β-Si3N4(0001) with 6.0 OH and 6.0 NH per nm², reaction O-H* + Mo(PhEt)2 → O-Mo(PhEt)(PhEt·H)* (Mo(PhEt)2 = bis(ethylbenzene)molybdenum), 1.50 nm² cell, gas at 10 Pa by transition-state theory on ωB97M-V//r2SCAN+rVV10 (remark: r2SCAN+rVV10 missed its lab check on sticking probabilities; a lower path may exist; the slab has a lower form) → Arrhenius activation energy of the surface reaction starting from the adsorbed state at 250 °C 1.65 eV, log10 of the forward rate constant from the adsorbed state (s⁻¹) at 250 °C -3.1, log k_b (base 10, backward reaction, s⁻¹) at 250 °C 4.0, log10 of the gross forward rate per site in s⁻¹ at 250 °C, not corrected for the reverse reaction -8.4
amorphous HfO2 surface bearing 6.7 OH groups per nm², reaction O-H* + CoCp(CO)2 → O-Co(CO)2* + CpH (CoCp(CO)2 = dicarbonyl(cyclopentadienyl)cobalt), slab cell with a surface area of 1.19 nm² by rev-vdW-DF2//r2SCAN+rVV10 (remark: not checked against measurements; one patch of a glass that a learned potential made; other bonds change too) → E(adsorbed products) − E(separated reactants) 0.47 eV, reaction energy from the separated reactants to the separated products 0.69 eV, gaseous product desorption energy 0.22 eV